DFT results

Zr3P (112) (I-4) was studied in DFT-r2SCAN, where its surface energy σ equals 1.86 J m-2.

Zr3BeB5 (P-62m) was studied in DFT-r2SCAN, where its cell volume per atom equals 10.7 Å^3/atom.

a bcc W(110)/C15 NdPt2(110) junction was studied in r2SCAN+rVV10, where its ideal work of separation equals 4.16 J m-2, its closest atomic contact across the interface equals 2.49 angstrom and its contact potential difference Φ(film) − Φ(substrate) equals 1.35 eV.

Within r2SCAN+rVV10, a fluorite CaF2(110)/cubic GaAs(100) junction, fit 4 is found to have an ideal work of separation of 0.571 J m-2, a closest atomic contact across the interface of 1.94 angstrom and an interface dipole potential of -1.91 eV.

Within r2SCAN+rVV10 with HSE06 band edges, the TiS2–1L-SnSe interface (remark: this method failed a lab check: a barrier's change between two contacts, against spectra) is found to have a barrier height ΦBn of 1.54 eV and a barrier height ΦBp of 0.00356 eV.

Within DFT-r2SCAN, Zn2GaTi2N5 (Cc) is found to have an E_form of -0.96 eV/atom.

Within DFT-r2SCAN, SiGe(001) contacted by Pt3Si is found to have an interfacial energy γ of -0.121 J m-2.

Within r2SCAN+rVV10, a hexagonal TiB2(0001)/cubic ZnS(110) junction is found to have a closest atomic contact across the interface of 2.42 angstrom and an interface dipole potential of 0.761 eV.

Hf6AgAu (P4/mmm) was studied in DFT-r2SCAN, where its theoretical Eg equals 0.00 eV.

Hf2Ta2C3 (R-3m) was studied in DFT-r2SCAN, where its G equals 183 GPa and its elastic modulus equals 443 GPa.

Within r2SCAN+rVV10, a monoclinic Pd7Se2(001)/tetragonal SnO2(100) junction is found to have a closest atomic contact across the interface of 2.14 angstrom and an interface dipole potential of -1.53 eV.

a hexagonal WN(10-12)/cubic Ge(100) junction was studied in r2SCAN+rVV10 (remark: this method failed a lab check: work of separation), where its ideal work of separation equals 2.70 J m-2.